Simulation summary

Calculations on strontium-doped HfO2 in the polar Pca2_1 phase, Sr on 3.12% of cation sites with compensating V_O on 1.56% of O sites (mechanically free, single SQS configuration Hf31SrO63, uniform polarization flip, spacer layers turn polar and polar layers turn into spacers) with r²SCAN+rVV10 yield a mean distance moved by the anions relative to the cations of 0.540 Å and an effective charge of an anion over its travel of -1.95 e. Calculations on polar orthorhombic (Pca21) ZrO2 ((001) film at -1% biaxial strain, uniform polarization reversal with oxygen crossing the cation planes, through Pbcm) with r²SCAN+rVV10 yield a mean distance moved by the anions relative to the cations of 0.685 Å and an effective charge of an anion over its travel of -1.99 e. With r²SCAN+rVV10, we obtain for Er-substituted wurtzite AlN (25% cation-site substitution) (cell relaxed to zero stress, single Al36Er12N48 SQS, all units switched together via the layered hexagonal phase) a mean distance moved by the anions relative to the cations of 1.124 Å and an effective charge of an anion over its travel of -2.99 e. With r²SCAN+rVV10, we obtain for polar orthorhombic (Pca21) ZrO2 with Ge on 3.12% of the cation sites (stress-free, one quasi-random Zr31GeO64 cell, uniform polarization reversal with oxygen crossing the cation planes, through Pbcm) a mean distance moved by the anions relative to the cations of 0.741 Å and an effective charge of an anion over its travel of -2.03 e. Calculations on calcium-doped Hf0.5Zr0.5O2 in the polar Pca2_1 phase, Ca on 3.12% of cation sites with compensating V_O on 1.56% of O sites (-2% biaxially strained (111) film, disorder represented by a single Zr16Hf15CaO63 SQS, concerted polarization flip along the tetragonal pathway) with r²SCAN+rVV10 (remark: the tetragonal structure is distorted) yield a mean distance moved by the anions relative to the cations of 0.551 Å and an effective charge of an anion over its travel of -1.97 e. Calculations on aluminum-doped Hf0.5Zr0.5O2 in the polar Pca2_1 phase, Al on 6.25% of cation sites with compensating V_O on 1.56% of O sites (0 GPa, one Hf15Zr15Al2O63 quasirandom supercell, spatially uniform +P to −P switching, cross-plane oxygen motion through Pbcm) with r²SCAN+rVV10 yield a mean distance moved by the anions relative to the cations of 0.760 Å and an effective charge of an anion over its travel of -2.02 e. Calculations on Pca2₁ HfO2 with an uncompensated oxygen-vacancy concentration of 1.56% of the O sublattice ((001) film at +2% biaxial strain, Hf32O63 cell, uniform polarization reversal with the polar and spacer layers swapping roles) with r²SCAN+rVV10 yield a mean distance moved by the anions relative to the cations of 0.538 Å and an effective charge of an anion over its travel of -1.89 e. Calculations on polar orthorhombic (Pca21) Hf0.5Zr0.5O2 with Y on 6.25% of the cation sites, Ga on 6.25% of the cation sites and compensating vacancies on 3.12% of the O sites (stress-free, one quasi-random Hf14Zr14Y2Ga2O62 cell, uniform polarization reversal with the polar and spacer layers swapping roles) with r²SCAN+rVV10 yield a mean distance moved by the anions relative to the cations of 0.430 Å and an effective charge of an anion over its travel of -1.96 e. Calculations on orthorhombic Pca2_1 HfO2 with Y and Si on 12.5% and 6.25% of the cation sites and compensating V_O on 3.12% of the O sites (0 GPa, one Hf26Y4Si2O62 quasirandom supercell, spatially uniform +P to −P switching, cross-plane oxygen motion through Pbcm) with r²SCAN+rVV10 (remark: the polar phase is strongly distorted) yield a mean distance moved by the anions relative to the cations of 0.811 Å and an effective charge of an anion over its travel of -2.01 e. With r²SCAN+rVV10, we obtain for aluminum-doped HfO2 in the polar Pca2_1 phase, Al on 6.25% of cation sites with compensating V_O on 1.56% of O sites (0% biaxially strained (111) film, disorder represented by a single Hf30Al2O63 SQS, concerted polarization flip along the tetragonal pathway) (remark: the tetragonal structure is distorted) a mean distance moved by the anions relative to the cations of 0.475 Å and an effective charge of an anion over its travel of -1.94 e. With r²SCAN+rVV10, we obtain for polar o-HfO2 with 6.25% of the cations replaced by Ti (-2% biaxially strained (001) film, disorder represented by a single Hf30Ti2O64 SQS, concerted polarization flip along the tetragonal pathway) a mean distance moved by the anions relative to the cations of 0.606 Å and an effective charge of an anion over its travel of -2.03 e. With r²SCAN+rVV10, we obtain for gadolinium-doped Hf0.5Zr0.5O2 in the polar Pca2_1 phase, Gd on 6.25% of cation sites with compensating V_O on 1.56% of O sites ((111)-oriented film at 0% epitaxial strain, biaxial, one Hf15Zr15Gd2O63 special quasirandom structure, uniform switching through the Pbcm phase, oxygen ions passing through the cation planes) a mean distance moved by the anions relative to the cations of 0.702 Å and an effective charge of an anion over its travel of -2.02 e. With r²SCAN+rVV10, we obtain for Sc,F-codoped polar orthorhombic HfO2 (Pca2₁) with Sc on 6.25% of cation sites and F on 3.12% of anion sites (zero stress, single Hf30Sc2O62F2 SQS, homogeneous polarization switching via the tetragonal phase) a mean distance moved by the anions relative to the cations of 0.565 Å and an effective charge of an anion over its travel of -1.88 e. With r²SCAN+rVV10, we obtain for polar o-Hf0.5Zr0.5O2 with 6.25% of the cations replaced by Ti ((111) film, -2% biaxial strain, Hf15Zr15Ti2O64 SQS cell, homogeneous polarization switching with polar and spacer layers interchanged) a mean distance moved by the anions relative to the cations of 0.602 Å and an effective charge of an anion over its travel of -1.97 e. Calculations on (Zn, Nb)-codoped w-GaN with Zn on 8.33% and Nb on 4.17% of cation sites (cell relaxed to zero stress, single Ga42Zn4Nb2N48 SQS, all units switched together via the layered hexagonal phase) with r²SCAN+rVV10 yield a mean distance moved by the anions relative to the cations of 1.277 Å and an effective charge of an anion over its travel of -2.96 e. Calculations on lanthanum-doped Hf0.5Zr0.5O2 in the polar Pca2_1 phase, La on 6.25% of cation sites with compensating V_O on 1.56% of O sites ((001)-oriented film at 0% epitaxial strain, biaxial, one Hf15Zr15La2O63 special quasirandom structure, uniform switching through the Pbcm phase, oxygen ions passing through the cation planes) with r²SCAN+rVV10 yield a mean distance moved by the anions relative to the cations of 0.699 Å and an effective charge of an anion over its travel of -2.03 e. With r²SCAN+rVV10, we obtain for polar orthorhombic (Pca21) HfO2 with La on 12.5% of the cation sites and W on 6.25% of the cation sites (stress-free, one quasi-random Hf26La4W2O64 cell, uniform polarization reversal with oxygen crossing the cation planes, through Pbcm) a mean distance moved by the anions relative to the cations of 0.789 Å and an effective charge of an anion over its travel of -2.04 e. Calculations on calcium-doped HfO2 in the polar Pca2_1 phase, Ca on 3.12% of cation sites with compensating V_O on 1.56% of O sites ((111)-oriented film at 0% epitaxial strain, biaxial, one Hf31CaO63 special quasirandom structure, uniform switching through the Pbcm phase, oxygen ions passing through the cation planes) with r²SCAN+rVV10 yield a mean distance moved by the anions relative to the cations of 0.694 Å and an effective charge of an anion over its travel of -2.03 e. Calculations on polar o-ZrO2 with 3.12% of the cations replaced by Ti (mechanically free, single SQS configuration Zr31TiO64, uniform polarization flip, spacer layers turn polar and polar layers turn into spacers) with r²SCAN+rVV10 yield a mean distance moved by the anions relative to the cations of 0.569 Å and an effective charge of an anion over its travel of -1.97 e. Calculations on polar o-Hf0.5Zr0.5O2 co-doped on the cation sublattice with Y (12.5%) and Ta (12.5%) (zero stress, single Hf12Zr12Y4Ta4O64 SQS, homogeneous polarization switching via the tetragonal phase) with r²SCAN+rVV10 yield a mean distance moved by the anions relative to the cations of 0.566 Å and an effective charge of an anion over its travel of -1.97 e. Calculations on Ca-substituted wurtzite ZnO (50% cation-site substitution) (cell relaxed to zero stress, single Zn24Ca24O48 SQS, all units switched together via the layered hexagonal phase) with r²SCAN+rVV10 yield a mean distance moved by the anions relative to the cations of 0.559 Å and an effective charge of an anion over its travel of -2.16 e. With r²SCAN+rVV10, we obtain for polar orthorhombic (Pca21) ZrO2 with Y on 6.25% of the cation sites, compensating vacancies on 1.56% of the O sites and uncompensated vacancies on 3.12% of the O sites (stress-free, one quasi-random Zr30Y2O61 cell, uniform polarization reversal through the tetragonal structure) a mean distance moved by the anions relative to the cations of 0.544 Å and an effective charge of an anion over its travel of -1.98 e. With r²SCAN+rVV10, we obtain for polar orthorhombic (Pca21) Hf0.5Zr0.5O2 with Y on 3.12% of the cation sites, Sc on 3.12% of the cation sites and compensating vacancies on 1.56% of the O sites (stress-free, one quasi-random Hf15Zr15YScO63 cell, uniform polarization reversal with oxygen crossing the cation planes, through Pbcm) a mean distance moved by the anions relative to the cations of 0.704 Å and an effective charge of an anion over its travel of -2.02 e. Calculations on o-HfO2 (Pca2₁, polar) ((011) film at -2% in-plane biaxial strain, single-domain switching via the tetragonal structure) with r²SCAN+rVV10 yield a mean distance moved by the anions relative to the cations of 0.594 Å and an effective charge of an anion over its travel of -1.97 e.